PBEsol+DMFT run on delta′-Ti2N (I41/amd, no. 141), +0.75% biaxial strain in the (110) plane finished: largest lasting magnetic moment of any d shell in the paramagnetic regime = 0.039 μB, highest instantaneous on-site magnetic moment of the d electrons = 1.558 μB, mass enhancement m*/m = 1.202